Simulation summary

Formula & Case & Method & Remark & Result \\
\hline
SiH-covered Rh(111) & slab cell with a surface area of 1.01 nm² & r2SCAN+rVV10//rev-vdW-DF2 & the slab's lower magnetic state isn't used & mean formation energy per adsorbate (15.9 per nm², against SiH4(g) and H2(g)) -1.05 eV \\
an adlayer of OH on Al-terminated θ-CuAl2(001) & 1.46 nm² cell & rev-vdW-DF2 & not checked against measurements; lies above a mixture of thinner and denser layers in rev-vdW-DF2 & mean formation energy per adsorbate (2.7 per nm², against H2O(g) and H2(g)) -1.52 eV \\
SiH$_{3}$ adsorbed on Ni-terminated δ-Ni$_{2}$Si(100) (axes b < a < c) & slab cell with a surface area of 1.05 nm² & r2SCAN+rVV10//rev-vdW-DF2 & not checked against measurements & mean formation energy per adsorbate (7.6 per nm², against SiH4(g) and H2(g)) -0.94 eV \\
an adlayer of CHC on Si-terminated TaSi2(10-12) & 1.53 nm² cell & optB88-vdW//rev-vdW-DF2 & not checked against measurements; the surface itself rearranges & mean formation energy per adsorbate (6.5 per nm², against CH4(g) and H2(g)) 2.79 eV; mean formation energy per adsorbate (9.2 per nm², against CH4(g) and H2(g)) 3.02 eV; mean formation energy per adsorbate (11.8 per nm², against CH4(g) and H2(g)) 3.35 eV \\
CH$_{3}$O-covered Ru(10$\bar{1}$5) & slab cell with a surface area of 1.35 nm² & rev-vdW-DF2 & - & mean formation energy per adsorbate (10.3 per nm², against CH4(g), H2O(g) and H2(g)) 0.72 eV; mean formation energy per adsorbate (11.1 per nm², against CH4(g), H2O(g) and H2(g)) 0.86 eV \\
Cl adatoms on the Si-terminated (011) surface of PtSi (axes b < a < c) & slab cell with a surface area of 1.58 nm² & optB88-vdW//rev-vdW-DF2 & not checked against measurements; the surface itself rearranges & mean formation energy per adsorbate (10.1 per nm², against Cl2(g)) -1.77 eV \\
(111) facet of Al$_{3}$Sc, Al/Sc-terminated, with adsorbed NH$_{2}$ & slab cell with a surface area of 1.16 nm² & RPBE//rev-vdW-DF2 & not checked against measurements; the surface itself rearranges; at best metastable in rev-vdW-DF2 & mean formation energy per adsorbate (13.8 per nm², against NH3(g) and H2(g)) 0.31 eV \\
an adlayer of CH3O on Al/Rh-terminated RhAl(110) & 1.01 nm² cell & r2SCAN+rVV10//rev-vdW-DF2 & not checked against measurements & mean formation energy per adsorbate (1.0 per nm², against CH4(g), H2O(g) and H2(g)) 0.30 eV; mean formation energy per adsorbate (2.0 per nm², against CH4(g), H2O(g) and H2(g)) 0.27 eV; mean formation energy per adsorbate (4.0 per nm², against CH4(g), H2O(g) and H2(g)) 0.26 eV; mean formation energy per adsorbate (5.9 per nm², against CH4(g), H2O(g) and H2(g)) 0.34 eV; mean formation energy per adsorbate (6.9 per nm², against CH4(g), H2O(g) and H2(g)) 0.39 eV \\
atomic H adlayer on Si-terminated TiSi(210) (b < c < a) & slab cell with a surface area of 0.97 nm² & optB88-vdW//rev-vdW-DF2 & not checked against measurements & mean formation energy per adsorbate (1.0 per nm², against H2(g)) -0.21 eV; mean formation energy per adsorbate (4.1 per nm², against H2(g)) -0.20 eV; mean formation energy per adsorbate (6.2 per nm², against H2(g)) -0.13 eV; mean formation energy per adsorbate (8.2 per nm², against H2(g)) -0.12 eV; mean formation energy per adsorbate (10.3 per nm², against H2(g)) -0.12 eV; mean formation energy per adsorbate (12.3 per nm², against H2(g)) -0.12 eV \\
adsorbed layer of C atoms on Co/Si-terminated CoSi$_{2}$(110) & slab cell with a surface area of 1.21 nm² & r2SCAN+rVV10//rev-vdW-DF2 & not checked against measurements; the surface itself rearranges; at best metastable in rev-vdW-DF2 & mean formation energy per adsorbate (9.1 per nm², against CH4(g) and H2(g)) 2.66 eV \\
adlayer of Cp on Cu(111) & slab cell with a surface area of 0.9 nm² & r2SCAN+rVV10//rev-vdW-DF2 & not checked against measurements & mean formation energy per adsorbate (1.1 per nm², against CH4(g) and H2(g)) 5.57 eV; mean formation energy per adsorbate (2.2 per nm², against CH4(g) and H2(g)) 5.72 eV; mean formation energy per adsorbate (3.3 per nm², against CH4(g) and H2(g)) 5.87 eV; mean formation energy per adsorbate (4.4 per nm², against CH4(g) and H2(g)) 6.38 eV \\
overlayer of SiF on Si-terminated HfSi(210) (b < c < a setting) & slab cell with a surface area of 1.07 nm² & rev-vdW-DF2 & not checked against measurements; at best metastable in rev-vdW-DF2 & mean formation energy per adsorbate (0.9 per nm², against HF(g), SiH4(g) and H2(g)) -1.25 eV \\
adlayer of hfac on Ir(111) & 1.61 nm² cell, hfac: hexafluoroacetylacetonate & r2SCAN+rVV10//rev-vdW-DF2 & not checked against measurements; lies above a mixture of thinner and denser layers in rev-vdW-DF2 & mean formation energy per adsorbate (1.2 per nm², against H2O(g), CH4(g), HF(g) and H2(g)) 8.84 eV \\
an adlayer of atomic H on Mo(110) & 1.12 nm² cell & r2SCAN+rVV10//rev-vdW-DF2 & at best metastable in rev-vdW-DF2 & mean formation energy per adsorbate (22.3 per nm², against H2(g)) -0.52 eV; mean formation energy per adsorbate (23.2 per nm², against H2(g)) -0.48 eV \\
adsorbed layer of N atoms on Ni/Si-terminated NiSi(111) & slab cell with a surface area of 1.16 nm² & RPBE//rev-vdW-DF2 & not checked against measurements; the surface itself rearranges & mean formation energy per adsorbate (5.2 per nm², against N2(g)) -0.24 eV; mean formation energy per adsorbate (10.4 per nm², against N2(g)) -0.22 eV; mean formation energy per adsorbate (15.5 per nm², against N2(g)) 0.03 eV \\
an adlayer of CH3O on Al-terminated γ-TiAl(110) & 1.37 nm² cell & rev-vdW-DF2 & not checked against measurements; the surface itself rearranges; may be far too high, as forms that rebuild the surface were set aside & mean formation energy per adsorbate (12.4 per nm², against CH4(g), H2O(g) and H2(g)) 0.20 eV \\
adlayer of atomic Mo on Mo/N-terminated β-Mo2N(001) & slab cell with a surface area of 1.08 nm² & optB88-vdW//rev-vdW-DF2 & not checked against measurements; lies above a mixture of thinner and denser layers in rev-vdW-DF2 & mean formation energy per adsorbate (3.7 per nm², against Mo(s)) 1.26 eV; mean formation energy per adsorbate (5.6 per nm², against Mo(s)) 1.08 eV; mean formation energy per adsorbate (13.0 per nm², against Mo(s)) 0.77 eV; mean formation energy per adsorbate (16.7 per nm², against Mo(s)) 0.54 eV \\
an adlayer of acac on Co/Si-terminated CoSi(100) & 1.17 nm² cell, acac: acetylacetonate & rev-vdW-DF2 & not checked against measurements & mean formation energy per adsorbate (0.9 per nm², against CH4(g), H2O(g) and H2(g)) 3.60 eV; mean formation energy per adsorbate (1.7 per nm², against CH4(g), H2O(g) and H2(g)) 3.56 eV; mean formation energy per adsorbate (2.6 per nm², against CH4(g), H2O(g) and H2(g)) 4.09 eV; mean formation energy per adsorbate (3.4 per nm², against CH4(g), H2O(g) and H2(g)) 4.33 eV; mean formation energy per adsorbate (4.3 per nm², against CH4(g), H2O(g) and H2(g)) 4.65 eV; mean formation energy per adsorbate (5.1 per nm², against CH4(g), H2O(g) and H2(g)) 5.02 eV \\
N adlayer on the Pt(111) surface & slab cell with a surface area of 1.29 nm² & optB88-vdW//rev-vdW-DF2 & - & mean formation energy per adsorbate (11.7 per nm², against N2(g)) 1.29 eV; mean formation energy per adsorbate (14.8 per nm², against N2(g)) 1.52 eV \\
an adlayer of atomic H on W(110) & 1.14 nm² cell & r2SCAN+rVV10//rev-vdW-DF2 & - & mean formation energy per adsorbate (0.9 per nm², against H2(g)) -0.89 eV; mean formation energy per adsorbate (2.6 per nm², against H2(g)) -0.92 eV; mean formation energy per adsorbate (5.3 per nm², against H2(g)) -0.90 eV; mean formation energy per adsorbate (7.9 per nm², against H2(g)) -0.88 eV; mean formation energy per adsorbate (10.5 per nm², against H2(g)) -0.87 eV; mean formation energy per adsorbate (14.1 per nm², against H2(g)) -0.84 eV \\
CHC adlayer on the Sc/Si-terminated ScSi(010) surface (c < a < b) & slab cell with a surface area of 1.16 nm² & rev-vdW-DF2 & not checked against measurements; the surface itself rearranges & mean formation energy per adsorbate (7.7 per nm², against CH4(g) and H2(g)) 3.43 eV \\
an adlayer of CH on Si-terminated hexagonal MoSi2(10-11) & 1.07 nm² cell & RPBE//rev-vdW-DF2 & not checked against measurements; the surface itself rearranges & mean formation energy per adsorbate (7.5 per nm², against CH4(g) and H2(g)) 1.54 eV; mean formation energy per adsorbate (9.4 per nm², against CH4(g) and H2(g)) 1.67 eV; mean formation energy per adsorbate (12.2 per nm², against CH4(g) and H2(g)) 1.90 eV; mean formation energy per adsorbate (13.1 per nm², against CH4(g) and H2(g)) 1.97 eV \\
overlayer of SiCl on Si-terminated Mo$_{5}$Si$_{3}$(110) & slab cell with a surface area of 1.01 nm² & RPBE//rev-vdW-DF2 & not checked against measurements & mean formation energy per adsorbate (8.0 per nm², against SiH4(g), HCl(g) and H2(g)) -0.68 eV; mean formation energy per adsorbate (9.0 per nm², against SiH4(g), HCl(g) and H2(g)) -0.48 eV \\
layer of Br adatoms on the Al-terminated (110) surface of Al$_{3}$Ta & slab cell with a surface area of 1.4 nm² & RPBE//rev-vdW-DF2 & not checked against measurements & mean formation energy per adsorbate (0.7 per nm², against Br2(g)) -1.92 eV; mean formation energy per adsorbate (2.9 per nm², against Br2(g)) -1.81 eV; mean formation energy per adsorbate (4.3 per nm², against Br2(g)) -1.75 eV \\
an adlayer of SiH on Si-terminated tetragonal WSi2(112) & 1.24 nm² cell & rev-vdW-DF2 & not checked against measurements; at best metastable in rev-vdW-DF2 & mean formation energy per adsorbate (14.5 per nm², against SiH4(g) and H2(g)) 0.14 eV \\
layer of H adatoms on the Si-terminated (110) surface of Mo$_{3}$Si & slab cell with a surface area of 1.35 nm² & rev-vdW-DF2 & not checked against measurements; the surface itself rearranges; at best metastable in rev-vdW-DF2 & mean formation energy per adsorbate (23.6 per nm², against H2(g)) -0.05 eV \\
overlayer of CH$_{3}$C on Si-terminated NbSi$_{2}$(10$\bar{1}$2) & slab cell with a surface area of 1.53 nm² & r2SCAN+rVV10//rev-vdW-DF2 & not checked against measurements & mean formation energy per adsorbate (0.7 per nm², against CH4(g) and H2(g)) 1.51 eV; mean formation energy per adsorbate (2.6 per nm², against CH4(g) and H2(g)) 1.61 eV; mean formation energy per adsorbate (3.9 per nm², against CH4(g) and H2(g)) 1.76 eV; mean formation energy per adsorbate (4.6 per nm², against CH4(g) and H2(g)) 1.86 eV \\
an adlayer of atomic Si on Si-terminated MnP-type RhSi(011) (axes b < a < c) & 1.58 nm² cell & RPBE//rev-vdW-DF2 & not checked against measurements & mean formation energy per adsorbate (16.4 per nm², against SiH4(g) and H2(g)) 0.02 eV; mean formation energy per adsorbate (17.7 per nm², against SiH4(g) and H2(g)) 0.07 eV \\
SiCl-covered Co(0001) & slab cell with a surface area of 0.85 nm² & r2SCAN+rVV10//rev-vdW-DF2 & not checked against measurements; its magnetic state may differ from rev-vdW-DF2's; the program warned about an electronic state & mean formation energy per adsorbate (8.2 per nm², against SiH4(g), HCl(g) and H2(g)) -1.94 eV \\
Si-terminated (021) surface of C49-TiSi$_{2}$ (indexed with a < c < b) with a layer of adsorbed Br atoms & slab cell with a surface area of 1.36 nm² & r2SCAN+rVV10//rev-vdW-DF2 & not checked against measurements; the surface itself rearranges; may be far too high, as forms that rebuild the surface were set aside & mean formation energy per adsorbate (10.3 per nm², against Br2(g)) -1.62 eV \\
adlayer of atomic N on N-terminated ε-TaN(10-11) & slab cell with a surface area of 1.12 nm² & r2SCAN+rVV10//rev-vdW-DF2 & not checked against measurements & mean formation energy per adsorbate (0.9 per nm², against N2(g)) -1.69 eV; mean formation energy per adsorbate (3.6 per nm², against N2(g)) -1.64 eV; mean formation energy per adsorbate (4.5 per nm², against N2(g)) -1.31 eV \\
an adlayer of atomic O on Ni(111) & 0.85 nm² cell & RPBE//rev-vdW-DF2 & not checked against measurements & mean formation energy per adsorbate (1.2 per nm², against O2(g)) -2.00 eV; mean formation energy per adsorbate (4.7 per nm², against O2(g)) -1.98 eV; mean formation energy per adsorbate (7.1 per nm², against O2(g)) -1.75 eV; mean formation energy per adsorbate (9.4 per nm², against O2(g)) -1.60 eV; mean formation energy per adsorbate (10.6 per nm², against O2(g)) -1.43 eV; mean formation energy per adsorbate (11.8 per nm², against O2(g)) -1.32 eV \\